Calculated properties

formula, symmetry, system, theory, remark, result
ferroelectric orthorhombic HfO₂, -, "nearest-neighbor Sc_Hf–Si_Hf pair, in its lowest form at each charge", HSE06, not checked against measurements, "lowest principal value of the defect elastic dipole, q = -1, Fermi energy at the valence-band maximum (expansion positive) -15.7 eV; middle principal elastic dipole moment at charge -1, Fermi level at VBM (sign convention: positive expands the crystal) 1.7 eV; largest elastic dipole eigenvalue at charge -1, Fermi energy at the valence-band maximum (positive if the lattice expands) 7.6 eV"
bare Pd(111), -, "ordered monolayer of the amine C10H6F17N (R-NH2 → RNH2*, R = 1H,1H,2H,2H-perfluorodecyl), 2.54 molecules per nm², 1 per cell", r²SCAN+rVV10 on rev-vdW-DF2 geometries, not checked against measurements; r2SCAN+rVV10's magnetism here may be an artefact, reaction energy per molecule relative to the uncoated surface and gas-phase molecules (negative = favorable) -2.14 eV; work function of the surface without the monolayer 5.34 eV
wurtzite GaN, P63mc, "P on N's site next to P on N's site, charge +1, spin 1/2, about Cs symmetry, nucleus: P with 4 Ga at 2.23 to 2.29 Å, part of the defect and with the most spin, mean of 2 alike", PBEsol on HSE06 geometries, this charge is never the stable one; the isotropic part lacks core polarization; in a test radical the isotropic part was over 25% off the all-electron value, isotropic ³¹P hyperfine coupling constant 136 MHz; b(³¹P) (A∥ = a + 2b) 101 MHz
amorphous indium gallium zinc oxide with an atomic ratio of In:Ga:Zn = 5:1:3, -, "Zn atom (bonded to 5 O; 3.98 Å from the defect) at an O vacancy (charge 0; the missing O was bonded to 2 In and 2 Zn; nearest metals Zn at 1.5 Å, In at 1.9 Å, In at 2.0 Å, Zn at 2.9 Å and Zn at 3.5 Å)", r²SCAN, such values missed their lab check; a learned potential made the glass; the structure isn't a minimum in HSE06, ⁶⁷Zn quadrupole coupling constant (C_Q) -16.5 MHz; EFG tensor asymmetry 0.37
InAl3As4, P-43m, "Li on In's site, an ordered alloy", DD-RSH-CAM, -, max. stable charge state q 0.00 e; q_min (lowest stable charge state) -2 e
amorphous indium gallium zinc oxide with an atomic ratio of In:Ga:Zn = 2:1:2, -, "In atom (bonded to 7 O at 2.13 to 2.58 Å), defect-free, quenched sample 5", LAK on r²SCAN geometries, "such values missed their lab check, which had only other elements; a learned potential made the glass", indium-115 quadrupolar coupling C_Q -95 MHz
interstitial H in amorphous In-Ga-Zn-O with an In:Ga:Zn atomic ratio of 4:1:1, -, mean over sites, r²SCAN + transition-state theory, a learned potential made the glass; not checked against measurements, "log10(rate/s⁻¹) at T = 100 °C, Grotthuss-type proton hop from O to O with the lowest barrier, charge +1 6.3; log10(rate/s⁻¹) at T = 250 °C, Grotthuss-type proton hop from O to O with the lowest barrier, charge +1 8.2"
abstraction reaction TiF₄ + GeH₃ → TiF₃ + GeH₃F in the gas phase, -, -, ωB97M-V//ωB97X-D3(BJ), this method missed its lab check on transition metals' reaction enthalpies, "enthalpy of reaction at 298 K 7.0 kJ mol⁻¹; reaction Gibbs free energy (T = 100 °C, p = 1 bar) 0.8 kJ mol⁻¹; reaction Gibbs free energy (T = 200 °C, p = 1 bar) -0.6 kJ mol⁻¹; reaction Gibbs free energy (T = 300 °C, p = 1 bar) -1.8 kJ mol⁻¹; reaction Gibbs free energy (T = 400 °C, p = 1 bar) -3.0 kJ mol⁻¹"
Al(CH₃CH(CH₂)CH₃)F₂* → AlF₂* + CH₃CH(CH₂)CH₃* on the Al-terminated Ni₂Al₃(101̄1) surface, -, -, harmonic transition-state theory on r²SCAN+rVV10//rev-vdW-DF2, the same calculation in rev-vdW-DF2 missed its lab check on barriers, "log10(k1/s⁻¹), forward step, T = 200 °C 5.6; log10(k1/s⁻¹), forward step, T = 300 °C 6.8; log10(k1/s⁻¹), forward step, T = 400 °C 7.7; log10 kb (s⁻¹ per site, unit coverages) at 300 °C 9.2; log₁₀ of the surface reaction probability per collision from the gas phase at 300 °C 0.0"
gaseous tBuI, -, name: tert-butyl iodide, binary-encounter-Bethe (BEB) theory on G0W0 levels//ωB97X-D3(BJ), this method missed its lab check, maximum total electron ionization cross section σ_max 17.3 Å²
"OH-terminated SiO₂(101) (α-cristobalite, single silanols, 4.9 OH nm⁻²)", -, "etch step (*CH2)SiF3 + HF(g) + NH3(g) → *CH3 + NH3(g) + SiF4(g) (HF breaking the last Si-C back bond, with NH3 as the proton's relay), 1.63 nm² cell", r²SCAN+rVV10, this method missed its lab check on barriers; a barrierless path may exist; a higher saddle may lie on the way; the saddle covers only a later part of the step; the saddle covers only part of the step, reverse barrier height measured from the adsorbed product state 1.51 eV
the reaction HfH(NH2)CpCl* → HfHCpCl* + NH2* on Hf/N-terminated HfN(100), -, -, harmonic transition-state theory on r²SCAN+rVV10//rev-vdW-DF2, the same calculation in rev-vdW-DF2 missed its lab check on barriers, "log10(k1/s⁻¹), forward step, T = 200 °C 3.5; log10(k1/s⁻¹), forward step, T = 300 °C 5.1; log10(k1/s⁻¹), forward step, T = 400 °C 6.3; log10 kb (s⁻¹ per site, unit coverages) at 300 °C 10.9"
monoclinic HfO2(001) on amorphous SiO2, -, Hf atom (bonded to 4 O at 1.94 to 2.23 Å and 1 Hf at 3.23 Å; 1.7 Å from the defect's centre; 1.0 Å into the monoclinic HfO2 from the interface) at an O vacancy (charge 0; 0.8 Å into the monoclinic HfO2 from the interface) in a stack, HSE06, one small model of the interface, "q_Hf (IAO, ground state) 1.20 e"
surface reaction MoO₂Br₂_ads + Si_ads → MoO₂Br_ads + SiBr_ads on Si-terminated Mo₅Si₃(110), -, -, RPBE//rev-vdW-DF2, -, activation energy relative to the separately adsorbed reactants 0.93 eV
amorphous InGaZnO4 with 6.9 OH per nm², -, "band of the symmetric W-F stretch of F bonded to W (one mode per cell) at the reacting site after the step O-WF5* + H2O → O-WF4(OH)* + HF (earlier: WF6 binds at O-H and loses F as HF), 1.2 nm² cell", PBEsol, "such values missed their lab check in r2SCAN+rVV10; one small patch, and a learned potential made the glass; the product may have lower forms", harmonic wavenumber 638 cm-1
Al(EtCp)Cl adsorbed on Al/Ru-terminated RuAl(110), -, -, optB88-vdW//rev-vdW-DF2, "the same calculation in rev-vdW-DF2 missed its lab check; an adsorbate's ring lies on the surface, and has nearly left its metal; some starts fell apart, so it may be short-lived", "reaction energy to form it from solid aluminum and gaseous CH₄, HCl and H₂ 2.82 eV"
4-atom Mn cluster on Ru(0001) covered by a full monolayer of H in fcc hollow sites, -, unreacted with the surface, r²SCAN+rVV10, "this method missed its lab check; a larger cell may hold a lower, longer shape; rests on an intact structure that is metastable against reacting with the surface", flat-lying to heaped or upright conversion energy 1.02 eV
Al2 Au1, Fm3̄m, "Cd_Au, rich limits set by the pure elements or spontaneous vacancies, ignoring other compounds", r²SCAN, not checked against measurements, "solution energy of Cd under Au-rich conditions, relative to bulk Cd 2.21 eV; solution energy of Cd under Al-rich conditions, relative to bulk Cd 0.76 eV"
O2 Ti1, P4₂/mnm, "cleavage along the (101) plane, rutile-type structure, cut between atomic planes 0.97 Å apart, with O outermost on both sides, reconstructed in a cell of 5.46 × 9.19 Å", PBEsol on rescaled r²SCAN geometries, not checked against measurements; may depend on the slab's thickness, ideal work of separation to form two relaxed surfaces in the most favorable configuration found with r2SCAN 1.319 J m-2
"clean (010) face of orthorhombic NiSi (Pnma, shortest axis b)", -, "C atom (bonded to 3 H and N; one of 4 alike) of intact adsorbed Zr(NEtMe)4, coverage 0.44 per nm²", r²SCAN+rVV10, "the thin slab distorts; the surface is metastable, as it has a lower form; partly dissociated, with a bond stretched by over 18%", r(C-H) 1.09 Å; r(C-N) 1.47 Å; vertical offset Δz from the highest non-H atom of the pre-adsorption surface 2.3 Å
SiC, P63mc, "recoiling C atom, 4H polytype, on one of the polytype's inequivalent sites, bonded to 4 Si, 192-atom cell at 0 K, kicked along [0.01 0.04 -0.05 1], 69° from pointing at a bonded neighbour, on a line that passes 0.1 Å from the Si atom 3.1 Å ahead, one trajectory after a recoil of 67.5 eV", RPBE on r²SCAN geometries, not checked against measurements, stored energy E_stored of the displacement damage after structural relaxation 5.46 eV
gas-phase dissociation GeCl2(NMe2)⁺ → GeCl2 + NMe2⁺ (rearranged), -, -, ωB97M-V//ωB97X-D3(BJ), not checked against measurements; the ion is at best metastable, reaction energy for dissociation at 0 K -0.46 eV
Si, -, "Cᵢ, net spin 0 μB at charge 0 and 1 μB at charge -1", HSE06, such values missed their lab check, emission bandwidth at 0 K for hole capture by a center of charge -1 0.15 eV
HCOOH adsorbed on bare β-Si3N4(0001), -, "coverage 0.67 per nm², reacted: split into OH (on Si) and CHO (on N and Si), 1 C-O bond opened", r²SCAN+rVV10, "not checked against measurements; the surface is metastable, as it has a lower form; other products may be lower", "ΔE_ads, reactive, from the gas phase (exothermic < 0) -6.02 eV"
Al1 Ga3 P4, P4̄3m, "Br_P, an ordered alloy", HSE06, a less sure level; may be too deep, double donor level (2+/+) above Ev 1.68 eV; double donor level (2+/+) below Ec 0.60 eV; donor level (+/0) above Ev 1.92 eV; donor ionization energy (+/0) 0.37 eV
N1 Ta1, P6̄2m, "ε-phase structure, in tension along [2-1-10], other stresses relaxed", r²SCAN, -, transverse strain ε⊥ orthogonal to [0001] and the load under an applied tensile strain of 15% -4.2 %; transverse strain ε⊥ orthogonal to [0001] and the load under an applied tensile strain of 17.5% -4.7 %; transverse strain ε⊥ orthogonal to [0001] and the load under an applied tensile strain of 19% -5.0 %; transverse strain ε⊥ orthogonal to [0001] and the load under an applied tensile strain of 19.6% -5.1 %; transverse strain ε⊥ orthogonal to [0001] and the load under an applied tensile strain of 20% -5.1 %; transverse strain ε⊥ orthogonal to [0001] and the load under an applied tensile strain of 20.6% -5.3 %
Ti atom dissolved interstitially in amorphous SiO₂, -, "charge 0, mean over cells", PBEsol on r²SCAN geometries, "not checked against measurements; a learned potential made the glass; may be too low, as a lower state was found; a lower path may be missing; an electronic state is unsure; a saddle is unconfirmed", overall barrier to travel 10 Å from the most stable position 2.87 eV
solid MnCl₂, R-3m, etch reaction MnCl2(s) + Hacnac(g) → MnCl(acnac)(g) + HCl(g) (acnac = 4-iminopent-2-en-2-olate), rev-vdW-DF2//r²SCAN+rVV10, only r2SCAN+rVV10 has a lab check's verdict, ΔE_rxn per atom removed (overall reaction) 1.89 eV
amorphous indium gallium zinc oxide with an atomic ratio of In:Ga:Zn = 3:2:1, -, "Ga atom (bonded to 4 O; 2.74 Å from the defect) at an O vacancy holding one H (charge +1; as H on metal; the missing O was bonded to 2 In and 1 Ga; nearest metals In at 1.9 Å, In at 2.1 Å, Ga at 2.7 Å, Ga at 3.1 Å and Ga at 3.4 Å)", r²SCAN, "not checked against measurements; a learned potential made the glass; without the cell's charged background, about 0.2 eV higher per unit of positive charge; with the core hole its sign may differ", "Ga 1s BE shift (initial state only) vs. mean Ga BE of the defect-free film 0.22 eV; Ga 1s binding energy shift without final-state effects, relative to the same atom in the absence of the defect 0.26 eV"
perovskite-type BaTiO₃ in which calcium replaces 1 of the barium atoms and zirconium replaces 1 of the titanium atoms in 8 formula units, -, "one quasi-random cell, stress-free, space group R3m, pseudocubic axes a ≤ b ≤ c", r²SCAN+rVV10, not checked against measurements, "lattice constant a 4.017 Å; unit cell parameter b 4.017 Å; c-axis lattice constant 4.017 Å; volume per f.u. 64.81 Å³; mean octahedron–anion–octahedron bond angle 172.3 deg; largest deviation of α, β or γ from 90° 0.2 deg"
reaction Al(C2H5)2(EtCp)* → Al(C2H5)2* + (EtCp)* on Al/Co-terminated CoAl(110), -, -, harmonic transition-state theory on optB88-vdW//rev-vdW-DF2, "the same calculation in rev-vdW-DF2 missed its lab check on barriers; an adsorbate's ring lies on the surface, and has nearly left its metal", "log10(k1/s⁻¹), forward step, T = 200 °C 8.9; log10(k1/s⁻¹), forward step, T = 300 °C 9.9; log10(k1/s⁻¹), forward step, T = 400 °C 10.6"
aqueous cleavage of the Ti-N bond of Ti(OH)3-NHTi(OH)3 (a cluster model of the oxidised surface of a nitride of Ti) by acetic acid, -, "3 further explicit waters, etchant at 1 mol/L, a path on which the metal first binds the new group", ωB97M-V/SMD//B3LYP-D4, "this method missed its lab check; includes the metal's uptake of water; the metal may hold too few waters; forms with a further bridge, which can be much lower, were left out", "reactant complex (RC) electronic energy relative to infinitely separated reactants -121.9 kJ mol⁻¹; electronic energy of the first transition state (Ti-O bond formation) relative to the separated reactants -101.8 kJ mol⁻¹; electronic energy of the intermediate (bond intact, new non-water ligand on the metal) relative to separated reactants -131.5 kJ mol⁻¹; product complex (PC) electronic energy relative to infinitely separated reactants -170.9 kJ mol⁻¹"